DFT results

Ta7Co [Im-3m], on the lattice of V7Co; DFT (r2SCAN); density of states N(E) averaged over approximately EF ± 0.2 eV: 0.590 states/eV per atom; spin polarization near the Fermi level: 6.40 %; largest single-site spin moment (m_max): 0.496 μB
In2CAt2 [P-3m1]; rSCAN; density of states N(E) averaged over approximately EF ± 0.2 eV: 0.311 states/eV per atom
Ru3CoNiSi5 [P4mm], at 8 GPa; DFT-PBEsol; density of states N(E) averaged over approximately EF ± 0.2 eV: 0.308 states/eV per atom
UNiP2 [P4/nmm]; rMS-RPBEl; density of states N(E) averaged over approximately EF ± 0.2 eV: 1.208 states/eV per atom; spin polarization near the Fermi level: 70.24 %; largest single-site spin moment (m_max): 1.325 μB
Ca2PdAu3Ga2 [P3m1]; DFT-PBEsol; density of states N(E) averaged over approximately EF ± 0.2 eV: 0.468 states/eV per atom
Nb7Sn [I4/mmm], +2.4% biaxial strain in the (110) plane; DFT (r2SCAN); density of states N(E) averaged over approximately EF ± 0.2 eV: 1.152 states/eV per atom; total energy per atom referenced to zero strain: 13.00 meV per atom; avg. in-plane stress (+ = tension): 4.311 GPa
CeIrAl4Ga2 [P4/mmm]; vdW-DF2; density of states N(E) averaged over approximately EF ± 0.2 eV: 1.217 states/eV per atom
AgF2 [Immm], +4.5% biaxial strain in the (010) plane, other dimensions held; r2SCAN+D3(BJ); density of states N(E) averaged over approximately EF ± 0.2 eV: 0.461 states/eV per atom; average vF: 2.544 10⁵ m/s; total energy per atom referenced to zero strain: 28.87 meV per atom; avg. in-plane stress (+ = tension): 7.454 GPa
Sr2HfSnSe6 [P4mm]; DFT (r2SCAN); density of states N(E) averaged over approximately EF ± 0.2 eV: 0.383 states/eV per atom
Cu6Si [R-3m]; HSEsol; density of states N(E) averaged over approximately EF ± 0.2 eV: 0.214 states/eV per atom
RuCo4Al5 [P4/mmm]; hybrid DFT (HSE06); density of states N(E) averaged over approximately EF ± 0.2 eV: 0.159 states/eV per atom; modulus of rigidity (Hill average): 148.8 GPa; VRH Young's modulus: 359.0 GPa; elastic tensor component C11: 392.0 GPa; elastic tensor component C12: 95.66 GPa; elastic tensor component C13: 116.6 GPa
WPt5 [P4/mmm]; DFT (r2SCAN) (remark: doubtful: the average over energy may be far from the value at the Fermi level itself, and can even change the other way); density of states N(E) averaged over approximately EF ± 0.2 eV: 1.149 states/eV per atom